Simulation summary

Task: estimate the r2SCAN result for RuIr (space group P-6m2).
Answer: density of states within about 0.2 eV of the Fermi energy 0.908 states/eV per atom and average band velocity magnitude at EF 5.359 10⁵ m/s

Q: What does vdW-DF-cx give for LiCdH2 (space group P4/mmm) (at 10 GPa)?
A: The density of states within about 0.2 eV of the Fermi energy is 0.152 states/eV per atom and the average band velocity magnitude at EF is 9.857 10⁵ m/s.

Q: What does r2SCAN give for hcp Al (initial structure: hcp)?
A: The density of states within about 0.2 eV of the Fermi energy is 0.390 states/eV per atom, the average band velocity magnitude at EF is 15.04 10⁵ m/s, the arithmetic mean of the Voigt and Reuss shear moduli is 30.11 GPa, the aggregate Young's modulus Y (VRH) is 81.21 GPa, the second-order elastic constant C11 is 142.6 GPa and the second-order elastic constant C12 is 66.19 GPa.
In the lab, Al (Fm-3m) shows a Young's modulus of 70 GPa (bulk). In the lab, Al (fcc, Fm-3m) shows a shear modulus of 25 GPa (298 K).

Task: estimate the MS2 result for CaTaB4C4 (space group P4/m).
Answer: density of states within about 0.2 eV of the Fermi energy 0.145 states/eV per atom